Simulation summary

Q: What does anisotropic Eliashberg theory in PBEsol give for RaAg2 in P6/mmm?
A: The superconducting transition temperature from anisotropic Eliashberg theory is 0.0 K.

Task: estimate the HSE06 result for Cs2Rb3AgSb2 in R-3m.
Answer: theoretical E_gap 1.49 eV